Simulation summary

A Hf atom (bonded to 1 H at 1.99 Å and 6 O at 2.04 to 2.39 Å; bonded to the added H; 2.7 Å into the orthorhombic Hf0.5Zr0.5O2 from the electrode's outer plane that the polarization points towards) at H on O's site (1.9 Å into the orthorhombic Hf0.5Zr0.5O2 from the electrode's outer plane that the polarization points towards) in a stack of orthorhombic-phase Hf<sub>0.5</sub>Zr<sub>0.5</sub>O<sub>2</sub> with TiN(111) top and bottom electrodes and 5.6 O atoms added per nm² was studied in LAK ΔSCF on r2SCAN geometries (remark: atoms' shifts narrowly missed their lab check; one small model of the interface; the oxide has a head-to-head domain wall; a final state screened by an electron from the metal, up to 1 eV under the poorly screened one; the oxide's binding energies are probably too high), where its difference of the Hf 4f binding energy from that of gaseous HfF4 (the solid's counted from the Fermi level, and the gas's from the vacuum level) equals -9.13 eV.